Calculated properties

Cd3HgSeTe3 (space group Cm), (010) surface plane, 9.1 Å film / HSE06 / ionization potential: 5.8 eV
PbSe (space group P63/mmc), (10-10) surface plane, 7.3 Å film / PBEsol / ionization potential: 4.8 eV
SrCa4S5 (space group C2/m), (100) surface plane, 17.5 Å film / r²SCAN / ionization potential: 4.6 eV
Na4TlI5 (space group Immm), (010) surface plane, 9.9 Å film / PBEsol / ionization potential: 5.5 eV
RaZnPF (space group P4/nmm), (101) surface plane, 7.6 Å film / SOGGA / ionization potential: 4.0 eV
C3NH5Br, sheet / PBEsol / ionization potential: 6.8 eV
Ga3Al2P5 (space group Imm2), (010) surface plane, 9.6 Å film / mBEEF / ionization potential: 6.1 eV
SnGeTe2 (space group Fdd2), (100) surface plane, 15.1 Å film / PBEsol / ionization potential: 4.5 eV
KTlI2 (space group R-3m), (11-20) surface plane, 4.9 Å film / LDA / ionization potential: 5.5 eV
MgZn2S2Se (space group Imm2), (100) surface plane, 3.9 Å film / PBEsol / ionization potential: 6.1 eV
BaSrCdPBi (space group Cmc21), (110) surface plane, 13.3 Å film / HSE06 / ionization potential: 2.9 eV
NaTl2CrCl6 (space group P-3m1), (10-10) surface plane, 11.9 Å film / PBEsol / ionization potential: 5.7 eV
Nb2Mo2O11 (space group R-3m), two-dimensional crystal, 1 layer / optB86b-vdW / ionization potential: 8.9 eV
SrCaI4 (space group P2/m), two-dimensional crystal, 2 layers / r2SCAN+D3(BJ) / ionization potential: 7.0 eV
Sr2SiO4 (space group Fddd), (001) surface, 16.1 Å film / HISS / ionization potential: 7.4 eV
NaAlSe2 (space group I-42d), (110) surface plane, 7.0 Å film / MVS / ionization potential: 5.9 eV
Sc2InN3 (space group P4/nmm), (100) surface plane, 9.6 Å film / MS-B86bl / ionization potential: 3.3 eV
YbAl2Ge2 (space group P-3m1), (0001) surface, 6.7 Å film / HSE12s+SOC / ionization potential: 4.5 eV
MgZn2Te3 (space group I-4m2), (100) surface plane, 4.4 Å film / HSE06 / ionization potential: 6.1 eV
AgGaSTe (space group Cc), (010) surface plane, 4.2 Å film / mBEEF / ionization potential: 6.1 eV
YAgSe2 (space group P-421m), (001) surface plane, 8.6 Å film / rSCAN / ionization potential: 5.8 eV
InScO3 (space group R3m), (11-20) surface, 5.1 Å film / PBEsol / ionization potential: 6.0 eV
As2S2Se (space group P21/c), sheet, 2 layers / rVV10 / ionization potential: 5.7 eV
In2Al3P3Sb2 (space group R3m), (11-20) surface plane, 8.3 Å film / PBEsol / ionization potential: 5.0 eV